## CaF2-type PtAl2, Ag on the Pt site, substituted fraction x = 1/8
vdW-DF3-opt1 results
density of states within about 0.4 eV of the Fermi level: 0.380 states/eV per atom

## hexagonal Zr3InN2 (P63/mmc, #194)
HISS results
density of states within about 0.4 eV of the Fermi level: 0.372 states/eV per atom

## monoclinic Ni2CuAg5Al2 (Pm, #6)
r2SCAN meta-GGA results
density of states within about 0.4 eV of the Fermi level: 0.564 states/eV per atom
spin polarisation near the Fermi level: -36.01 %
largest spin moment on one atom: 0.506 μB
energy of mixing from NiCu3Al and NiAg3Al in the R3m structure: 21.61 meV/atom

## tetragonal Zr4CuGa (P4/mcc, #124)
DFT (PBEsol) results
remark: doubtful: the average over energy may be far from the value at the Fermi level itself, and can even change the other way
density of states within about 0.4 eV of the Fermi level: 1.171 states/eV per atom

## TiAgCuAl9 (P4mm)
AM05 results
density of states within about 0.4 eV of the Fermi level: 0.411 states/eV per atom

## Ti2IrAl3 (P63/mmc)
DFT (PBEsol) results
density of states within about 0.4 eV of the Fermi level: 0.926 states/eV per atom
spin polarisation near the Fermi level: 0.10 %
largest spin moment on one atom: 0.425 μB

## γ′-Ni3Al, Cu on the Al site, substituted fraction x = 1/8
HSE06 hybrid DFT results
density of states within about 0.4 eV of the Fermi level: 0.265 states/eV per atom
spin polarisation near the Fermi level: -18.76 %
net spin moment of the cell: 9.947 μB
largest spin moment on one atom: 0.549 μB

## cubic Mg2RhAu (Fm-3m, #225), Cu on the Rh site, substituted fraction x = 1/8
WC results
density of states within about 0.4 eV of the Fermi level: 0.402 states/eV per atom